InGaZnO4 (amorphous, low density, 5.24 g/cm³), O atom (of those within 4 Å) whose 1s level changes most at an O vacancy holding one H (charge -1; with two electrons trapped on metals) | HSE06 on r²SCAN geometries (remark: such values missed their lab check; a learned potential made the glass; some sites may ionize in a larger cell; some sites include a lasting rearrangement of the glass; most sites are probably less stable than at charge +1) | 3-site mean of the magnitude of C_Q = eQV_zz/h for O-17 bound to 1 In and 2 Ga: 4.52 MHz | size of the quadrupole coupling C_Q of ¹⁷O (mean over the 4 sites where it's bonded to 1 In, 1 Ga and 1 Zn): 4.97 MHz
amorphous In-Ga-Zn oxide (In:Ga:Zn = 1:4:1), O atom (of those within 4 Å) whose 1s level changes most at interstitial H (charge -1) | DFT-r2SCAN (remark: such values missed their lab check; a learned potential made the glass; some sites include a lasting rearrangement of the glass; most sites probably have a lower form) | 8-site mean of the magnitude of C_Q = eQV_zz/h for O-17: 5.14 MHz | lowest absolute value of C_Q(¹⁷O) across 8 sites: 3.65 MHz | max abs(C_Q) of ¹⁷O over 8 sites: 5.81 MHz | standard deviation (1σ) of the magnitude of the ¹⁷O quadrupolar coupling constant C_Q over 8 sites: 0.68 MHz